Simulation summary

Ta2TiC3 (P-3m1), N substituting for C (site 4 of 4), 1 in 24 by r²SCAN+SOC -> substitution energy -0.89 eV
MoSeTe (Imm2), As substitutional on Se (site 2 of 2), 1 in 8 by PET-OMat-S (machine-learned potential) (remark: doubtful: it includes the strain energy of another functional's geometry) -> substitution energy 1.12 eV
BaGa2O4 (Ama2), Zn substituting for Ga, 1 in 12 by PET-OMat-S (machine-learned potential) -> substitution energy 2.25 eV
Pt<sub>2</sub>CuZn (P4/mmm), Pd substitutional on Cu, 1 in 8 by DFT (r2SCAN) -> substitution energy 0.52 eV
Cd<sub>2</sub>ZnSe<sub>3</sub> (Imm2), Br substitutional on Se (next to 2 Cd and 2 Zn), 1 in 15 by DFT (r2SCAN) -> substitution energy 0.99 eV
Y<sub>6</sub>NiSn<sub>2</sub> (P-62m), Pb substitutional on Sn, 1 in 6 by TM (remark: doubtful: it includes the strain energy of another functional's geometry) -> substitution energy 0.60 eV
MgHfPd<sub>2</sub> (P6<sub>3</sub>/mmc), Cu substitutional on Pd, 1 in 16 by r²SCAN+SOC (remark: doubtful: it includes the strain energy of another functional's geometry) -> substitution energy 1.09 eV
In<sub>3</sub>Ga<sub>2</sub>N<sub>5</sub> (Imm2), Sb substitutional on N (site 3 of 3), 1 in 15 by SevenNet-l3i5 (machine-learned potential) -> substitution energy 3.51 eV
Fe<sub>2</sub>Ge (P-62m), Cr substitutional on Fe (12-fold site), 1 in 18 by PET-OMat-S (machine-learned potential) -> substitution energy 0.40 eV
MgTi<sub>3</sub>C (Pm-3m), In substitutional on Mg, 1 in 8 by DFT (PBEsol) -> substitution energy -1.48 eV
Sc8C3Se3O (R-3m), N substituting for C, 1 in 6 by DFT (r2SCAN) -> substitution energy -1.98 eV
Sn<sub>3</sub>O<sub>4</sub> (P2<sub>1</sub>/c), Hf substitutional on Sn (6-fold site), 1 in 12 by r²SCAN+rVV10 (remark: doubtful) -> substitution energy -5.39 eV
B2 NiAl (Pm-3m), Hf substituting for Ni, 1 in 16 by optB86b-vdW (remark: doubtful: it includes the strain energy of another functional's geometry) -> substitution energy 2.91 eV
monoclinic WP<sub>2</sub>, S substitutional on P (8-fold site), 1 in 24 by SOGGA (remark: doubtful: it includes the strain energy of another functional's geometry) -> substitution energy 0.61 eV
Ti<sub>2</sub>ZnN (P6<sub>3</sub>/mmc), Ta substitutional on Ti, 1 in 16 by hybrid DFT (HSE06) (remark: doubtful: it includes the strain energy of another functional's geometry) -> substitution energy 0.99 eV
PtAgF<sub>4</sub> (Fmmm), Cd substitutional on Ag, 1 in 4 by rMS-RPBEl (remark: doubtful: it includes the strain energy of another functional's geometry) -> substitution energy -2.72 eV
HfSe<sub>3</sub> (P2<sub>1</sub>/m), Rh substitutional on Se (site 1 of 3), 1 in 24 by rev-vdW-DF2 (remark: doubtful: it includes the strain energy of another functional's geometry) -> substitution energy 1.65 eV
BaAuO<sub>2</sub> (P6<sub>3</sub>/mmc), S substitutional on O, 1 in 16 by r²SCAN+D3(BJ) -> substitution energy 1.33 eV
delafossite YCuO<sub>2</sub> (R-3m), Ti substitutional on Y, 1 in 7 by DFT (r2SCAN) (remark: doubtful: the run may have ended in a false, metastable or unconverged electronic or spin state) -> substitution energy 2.61 eV
stannite-type Cu<sub>2</sub>ZnSiTe<sub>4</sub>, In substitutional on Cu, 1 in 8 by GAM (remark: doubtful) -> substitution energy 1.22 eV
HfSnTe4 (P3m1, trigonal), I_Te (site 3 of 4), on 1 of 16 sublattice sites by HSE06+D3(BJ) (remark: doubtful: it includes the strain energy of another functional's geometry) -> substitution energy -0.41 eV
CaTi<sub>2</sub>O<sub>4</sub> (Cmcm), Pb substitutional on Ti, 1 in 12 by r²SCAN+SOC (remark: doubtful: it includes the strain energy of another functional's geometry) -> substitution energy 6.10 eV
zinc-blende ZnS (F-43m), Mg substitutional on Zn, 1 in 16 by r²SCAN+D3(BJ)-ATM -> substitution energy -1.26 eV
Ca2Ta2O7 (Fd-3m), Ge substituting for O (next to 4 Ca), 1 in 28 by hybrid DFT (HSE06) -> substitution energy 9.95 eV